Simulation summary

1. NiAl, (11-20)-cut slab, film thickness ~8 Å, {110}-oriented with respect to the parent cubic axes, Sn in place of the outermost Al: PBEsol electron work function 4.30 eV
2. InN, (110)-cut slab, thickness t ≈ 8 Å: RPBE electron work function 4.24 eV
3. TiCuAl4 (100) surface (space group No. 129), thickness t = 4.0 Å: LDA electron work function 4.02 eV
4. TiSnSe4, sheet: RPBE+SOC electron work function 5.59 eV
5. AuGaAl (110) surface (space group No. 99), thickness t = 12.9 Å: r²SCAN electron work function 4.69 eV
6. NiCuAl (11-20) surface (space group No. 156), thickness t = 6.7 Å: PBEsol electron work function 4.46 eV
7. Ta2VC3 (010) surface (space group No. 15), thickness t = 13.9 Å: PBE electron work function 4.19 eV
8. SnC (11-20) surface (space group No. 156), thickness t = 5.3 Å: PBEsol electron work function 4.38 eV
9. δ′-NbN (10-10) surface (space group No. 194), thickness t = 5.1 Å: r²SCAN electron work function 3.61 eV [expt.: NbN (phase not stated): work function = 3.92 eV]
10. PdNiSi2 (space group Pmn21), (010) surface, 16.1 Å film: r²SCAN electron work function 4.88 eV
11. TaO2 (110) surface (space group No. 141), thickness t = 4.3 Å: r²SCAN electron work function 3.22 eV
12. eta2-AlCu (100) surface, thickness t = 10.9 Å: r²SCAN electron work function 4.07 eV